Calculated properties

AuBa4Ga in P4/mmm, tetragonal
functional: GGA-PBEsol
bulk elastic modulus: 17 GPa

As2Ga7P3Sb2 in R3m, rhombohedral
functional: GGA-PBEsol
bulk elastic modulus: 68 GPa

InB3As2Sb2 in P-4m2
functional: HSE
bulk elastic modulus: 97 GPa

Ag2HgSSe3Si in Cm, monoclinic
functional: GGA-PBEsol
bulk elastic modulus: 50 GPa

AgAlMg2 in P63/mmc, hexagonal
functional: PET-OMat-S (machine-learned potential)
bulk elastic modulus: 58 GPa

AgAuZr10 in C2/m, monoclinic
functional: GGA-PBEsol
bulk elastic modulus: 105 GPa

HgMg2O3 in I4/mmm, tetragonal
functional: PET-OMAD-S (machine-learned potential)
bulk elastic modulus: 140 GPa

Al4Ga2YZn in P4/mmm, tetragonal
functional: MACE-MPA-0 (machine-learned potential)
bulk elastic modulus: 72 GPa

ordered GaP0.25As0.25Sb0.5 in Pmm2, orthorhombic
functional: SevenNet-0+D3(BJ) (machine-learned potential)
bulk elastic modulus: 57 GPa

MoTi3 in Immm, orthorhombic
functional: GGA-PBEsol
bulk elastic modulus: 138 GPa

Hg3I2Sb2 in P-1, triclinic
functional: rVV10
remark: doubtful: it relaxed to a cell whose proportions differ from the given one's by over 8%
bulk elastic modulus: 20 GPa

AgPPd in F-43m, cubic
functional: MACE-MPA-0 (machine-learned potential)
bulk elastic modulus: 97 GPa

AlCuW in Imma, orthorhombic
functional: GGA-PBEsol
bulk elastic modulus: 218 GPa

V7Pt in I4/mmm
functional: GGA-PBEsol
bulk elastic modulus: 221 GPa

CsI6KLaRb in R3, rhombohedral
functional: LDA
bulk elastic modulus: 9 GPa

CoNiZr2 in P21/m, monoclinic
functional: GGA-PBEsol
bulk elastic modulus: 154 GPa

Ta3VW4 in Cmmm, orthorhombic
functional: GGA-PBEsol
bulk elastic modulus: 261 GPa

Lu2O6ScY in P1, triclinic
functional: GGA-PBEsol
bulk elastic modulus: 161 GPa

Ge4Pd3Pt in Pm, monoclinic
functional: GGA-PBEsol
bulk elastic modulus: 150 GPa

Y2CuAl in Fm-3m
functional: HSE
bulk elastic modulus: 67 GPa

ZrTeHBr in R3m
functional: LDA
bulk elastic modulus: 42 GPa

PbS4Te2Zn5 in Cm, monoclinic
functional: PET-MAD-S 1.6 (machine-learned potential)
bulk elastic modulus: 48 GPa

Ag5In in P-62m, hexagonal
functional: HSE
bulk elastic modulus: 85 GPa

NbSiSb in P4/nmm
functional: GGA-PBEsol
bulk elastic modulus: 147 GPa

TiRhAs in F-43m
functional: LDA
bulk elastic modulus: 184 GPa

CoNi3 in I4/mmm
functional: GGA-PBEsol
bulk elastic modulus: 234 GPa

Hg4STe3 in R3m
functional: GGA-PBEsol
bulk elastic modulus: 44 GPa

OsTlOCl4 in C2/m
functional: rVV10
bulk elastic modulus: 38 GPa

ordered In0.8Al0.2Bi in I-4, tetragonal
functional: SevenNet-0 (machine-learned potential)
bulk elastic modulus: 32 GPa

GaAl3As3Bi in R3m
functional: GGA-PBEsol
bulk elastic modulus: 62 GPa

GaGeTaZn in I-4m2, tetragonal
functional: HISS
bulk elastic modulus: 149 GPa

CaPd2Zn2 in I4/mmm, tetragonal
functional: HSE
bulk elastic modulus: 74 GPa